DFT-r2SCAN predicts that Hf3ZrIr4Ni4 (space group Cm) has a density ρ of 14.41 g/cm3, a mean nearest-neighbour (NN) spacing of 2.593 Å, a lattice constant a of 8.364 Å, a b of 9.997 Å, a unit cell dimension c of 4.955 Å and a conventional-cell β of 115.0 degrees. DFT-r2SCAN predicts that NiCu3Al4 (space group Cmmm) has a density ρ of 5.913 g/cm3, a mean nearest-neighbour (NN) spacing of 2.513 Å and a mean separation ⟨d⟩ between copper and its 8 closest neighbors of 2.551 Å. DFT-HSE06 predicts that CaFH (space group F-43m) has a density ρ of 2.460 g/cm3, a mean nearest-neighbour (NN) spacing of 2.362 Å, a mean separation ⟨d⟩ between fluorine and its 4 closest neighbors of 2.362 Å and a mean separation ⟨d⟩ between hydrogen and its 4 closest neighbors of 2.362 Å. DFT-r2SCAN gives BAl3N2As2 (space group Cm) a density ρ of 4.012 g/cm3, a mean nearest-neighbour (NN) spacing of 1.889 Å and a mean nearest-neighbour (NN) separation for boron of 1.590 Å. DFT-r2SCAN gives ordered CaPtSi<sub>0.25</sub>Ge<sub>0.75</sub> (space group R3) a density ρ of 7.420 g/cm3, a mean nearest-neighbour (NN) spacing of 2.603 Å, a lattice constant a of 9.086 Å, a unit cell dimension c of 11.14 Å, a mean separation ⟨d⟩ between silicon and its 3 closest neighbors of 2.286 Å and a mean separation ⟨d⟩ between germanium and its 3 closest neighbors of 2.386 Å. DFT-PBEsol predicts that C<sub>3</sub>Hf<sub>5</sub>Nb (space group P31m) has a density ρ of 12.10 g/cm3, a mean nearest-neighbour (NN) spacing of 2.227 Å, a lattice constant a of 5.573 Å, a unit cell dimension c of 5.213 Å, a mean separation ⟨d⟩ between niobium and its 3 closest neighbors of 2.201 Å and a mean separation ⟨d⟩ between hafnium and its 3 closest neighbors of 2.255 Å. DFT-HSE06 predicts that Te2SeSO8 (space group Cm) has a density ρ of 4.384 g/cm3, a mean nearest-neighbour (NN) spacing of 1.703 Å, a lattice constant a of 13.15 Å, a b of 6.638 Å, a unit cell dimension c of 4.515 Å and a conventional-cell β of 108.2 degrees. DFT-r2SCAN predicts that As<sub>2</sub>C<sub>2</sub>Nb<sub>5</sub>Ti (space group Amm2) has a density ρ of 7.793 g/cm3, a mean nearest-neighbour (NN) spacing of 2.251 Å, a lattice constant a of 8.152 Å, a b of 3.348 Å, a unit cell dimension c of 10.72 Å and a mean separation ⟨d⟩ between niobium and its 2 closest neighbors of 2.214 Å. DFT-r2SCAN predicts that Ti2NbP (space group Cmcm) has a density ρ of 5.859 g/cm3, a mean nearest-neighbour (NN) spacing of 2.526 Å, a lattice constant a of 3.435 Å, a b of 9.460 Å, a unit cell dimension c of 7.661 Å and a mean separation ⟨d⟩ between niobium and its 15 closest neighbors of 3.008 Å. DFT-r2SCAN predicts that SSc<sub>3</sub>SeTe (space group C2/c) has a density ρ of 4.867 g/cm3, a mean nearest-neighbour (NN) spacing of 2.652 Å, a lattice constant a of 6.860 Å, a b of 11.70 Å, a unit cell dimension c of 6.714 Å and a conventional-cell β of 109.0 degrees. DFT-r2SCAN gives ordered Zr<sub>6</sub>IrTe<sub>1.5</sub>Se<sub>0.5</sub> (space group P-6) a density ρ of 8.379 g/cm3, a mean nearest-neighbour (NN) spacing of 2.822 Å, a lattice constant a of 7.760 Å, a unit cell dimension c of 7.377 Å, a mean separation ⟨d⟩ between tellurium and its 9 closest neighbors of 2.997 Å and a mean separation ⟨d⟩ between selenium and its 9 closest neighbors of 2.925 Å. DFT-HSE06 gives Al<sub>2</sub>As<sub>4</sub>SiZn (space group I-42m) a density ρ of 4.160 g/cm3, a mean nearest-neighbour (NN) spacing of 2.401 Å, a lattice constant a of 5.661 Å, a unit cell dimension c of 11.14 Å and a mean separation ⟨d⟩ between aluminum and its 4 closest neighbors of 2.455 Å. DFT-r2SCAN gives Al<sub>3</sub>InSbTe<sub>3</sub> (space group Immm) a density ρ of 5.628 g/cm3, a mean nearest-neighbour (NN) spacing of 2.876 Å, a lattice constant a of 5.888 Å, a b of 5.954 Å, a unit cell dimension c of 11.79 Å and a mean separation ⟨d⟩ between indium and its 6 closest neighbors of 2.998 Å. DFT-r2SCAN predicts that Cu<sub>4</sub>NiPdSi<sub>2</sub> (space group Cmmm) has a density ρ of 8.306 g/cm3, a mean nearest-neighbour (NN) spacing of 2.455 Å, a mean separation ⟨d⟩ between nickel and its 12 closest neighbors of 2.554 Å and a mean separation ⟨d⟩ between palladium and its 12 closest neighbors of 2.576 Å. DFT-r2SCAN gives CuOS<sub>2</sub>Sr<sub>2</sub> (space group Immm) a density ρ of 4.321 g/cm3, a mean nearest-neighbour (NN) spacing of 2.368 Å, a lattice constant a of 3.908 Å, a b of 4.399 Å, a unit cell dimension c of 14.26 Å and a mean nearest-neighbour (NN) separation for oxygen of 2.199 Å. DFT-r2SCAN predicts that Cs4Ta3BiO12 (space group Im-3m) has a density ρ of 8.490 g/cm3, a mean nearest-neighbour (NN) spacing of 2.218 Å, a lattice constant a of 8.326 Å and a mean separation ⟨d⟩ between cesium and its 12 closest neighbors of 2.944 Å. DFT-r2SCAN gives BiMg<sub>2</sub>P<sub>3</sub>Sr<sub>4</sub> (space group Cm) a density ρ of 3.994 g/cm3, a mean nearest-neighbour (NN) spacing of 2.819 Å, a lattice constant a of 16.68 Å, a b of 4.436 Å, a unit cell dimension c of 7.880 Å and a conventional-cell β of 91.41 degrees. DFT-PBEsol predicts that Co<sub>2</sub>Fe<sub>6</sub>Mn<sub>6</sub>Ni (space group Cm) has a density ρ of 9.232 g/cm3, a mean nearest-neighbour (NN) spacing of 2.378 Å, a lattice constant a of 4.198 Å, a b of 7.267 Å, a unit cell dimension c of 10.02 Å and a conventional-cell β of 98.09 degrees. DFT-r2SCAN predicts that Al<sub>2</sub>AsIn<sub>3</sub>N<sub>2</sub>P<sub>2</sub> (space group Pm) has a density ρ of 4.801 g/cm3, a mean nearest-neighbour (NN) spacing of 2.194 Å, a lattice constant a of 6.585 Å, a b of 3.814 Å, a unit cell dimension c of 15.66 Å and a conventional-cell β of 97.61 degrees. DFT-r2SCAN gives ordered CsRu<sub>2</sub>As<sub>0.5</sub>P<sub>1.5</sub> (space group Amm2) a density ρ of 5.953 g/cm3, a mean nearest-neighbour (NN) spacing of 2.581 Å, a lattice constant a of 5.738 Å, a b of 5.736 Å, a unit cell dimension c of 14.20 Å and a mean separation ⟨d⟩ between arsenic and its 4 closest neighbors of 2.423 Å. rVV10 gives Cl<sub>2</sub>Hf (space group Cm) a density ρ of 6.443 g/cm3, a mean nearest-neighbour (NN) spacing of 2.615 Å and a mean separation ⟨d⟩ between hafnium and its 6 closest neighbors of 2.616 Å. DFT-r2SCAN predicts that Pt<sub>5</sub>SSe<sub>3</sub> (space group P1) has a density ρ of 12.55 g/cm3, a mean nearest-neighbour (NN) spacing of 2.407 Å, a lattice constant a of 4.611 Å, a b of 6.566 Å, a unit cell dimension c of 11.11 Å and a mean separation ⟨d⟩ between selenium and its 4 closest neighbors of 2.496 Å. DFT-PBEsol gives Bi3Sb5P6Se2 (space group Cm) a density ρ of 6.764 g/cm3, a mean nearest-neighbour (NN) spacing of 2.695 Å, a lattice constant a of 14.34 Å, a b of 7.683 Å, a unit cell dimension c of 8.813 Å and a conventional-cell β of 127.0 degrees. DFT-r2SCAN predicts that Fe<sub>3</sub>MgO<sub>4</sub> (space group Pm-3m) has a density ρ of 5.502 g/cm3, a mean nearest-neighbour (NN) spacing of 2.129 Å, a lattice constant a of 4.258 Å, a mean separation ⟨d⟩ between iron and its 6 closest neighbors of 2.129 Å and a mean separation ⟨d⟩ between magnesium and its 6 closest neighbors of 2.129 Å. DFT-r2SCAN gives ordered Ba<sub>0.25</sub>Sr<sub>0.75</sub>TaIr (space group I4mm) a density ρ of 9.978 g/cm3, a mean nearest-neighbour (NN) spacing of 2.881 Å, a lattice constant a of 6.410 Å, a unit cell dimension c of 15.33 Å, a mean separation ⟨d⟩ between strontium and its 14 closest neighbors of 3.675 Å and a mean separation ⟨d⟩ between barium and its 14 closest neighbors of 3.715 Å. DFT-HSE06 gives In2Al3As4Sb (space group Imm2) a density ρ of 4.637 g/cm3, a mean nearest-neighbour (NN) spacing of 2.507 Å, a lattice constant a of 4.200 Å, a b of 20.99 Å, a unit cell dimension c of 5.947 Å and a mean separation ⟨d⟩ between aluminum and its 4 closest neighbors of 2.536 Å. DFT-r2SCAN gives ScPt4In3 (space group C2/m) a density ρ of 13.40 g/cm3, a mean nearest-neighbour (NN) spacing of 2.738 Å and a mean separation ⟨d⟩ between platinum and its 8 closest neighbors of 2.846 Å. DFT-HSE06 gives Au<sub>3</sub>Co<sub>4</sub>NaO<sub>8</sub> (space group Imm2) a density ρ of 9.310 g/cm3, a mean nearest-neighbour (NN) spacing of 1.945 Å, a lattice constant a of 2.889 Å, a b of 24.13 Å, a unit cell dimension c of 5.002 Å and a mean separation ⟨d⟩ between gold and its 2 closest neighbors of 2.064 Å. DFT-r2SCAN predicts that Al<sub>7</sub>O<sub>12</sub>Ti (space group P1) has a density ρ of 4.160 g/cm3, a mean nearest-neighbour (NN) spacing of 1.867 Å, a lattice constant a of 4.854 Å, a b of 4.980 Å, a unit cell dimension c of 7.083 Å and a mean separation ⟨d⟩ between aluminum and its 6 closest neighbors of 1.930 Å. DFT-r2SCAN gives Pd<sub>2</sub>TaV (space group P4mm) a density ρ of 12.00 g/cm3, a mean nearest-neighbour (NN) spacing of 2.641 Å, a mean separation ⟨d⟩ between tantalum and its 14 closest neighbors of 2.909 Å and a mean separation ⟨d⟩ between vanadium and its 14 closest neighbors of 2.878 Å. DFT-r2SCAN gives CoFeIn<sub>2</sub>Ti<sub>4</sub> (space group P-1) a density ρ of 6.687 g/cm3, a mean nearest-neighbour (NN) spacing of 2.443 Å, a lattice constant a of 6.179 Å, a b of 6.412 Å, a unit cell dimension c of 7.612 Å and a mean separation ⟨d⟩ between cobalt and its 9 closest neighbors of 2.544 Å. DFT-r2SCAN gives ordered ZrTe<sub>0.5</sub>Se<sub>0.5</sub> (space group Amm2) a density ρ of 7.296 g/cm3, a mean nearest-neighbour (NN) spacing of 2.790 Å, a lattice constant a of 7.632 Å, a b of 11.01 Å, a unit cell dimension c of 6.323 Å and a mean separation ⟨d⟩ between tellurium and its 6 closest neighbors of 2.906 Å.